Compound  Symmetry  Case  Method  Result
cubic NbHf3N4  Pm-3m, #221  -  DFT-PBEsol  density of states N(E) averaged over approximately EF ± 0.4 eV 0.378 states/eV per atom
trigonal Al3AsSb2  P3m1, #156  (11-20) slab, thickness t = 10.6 Å  LAK  conduction band minimum below the vacuum level 4.17 eV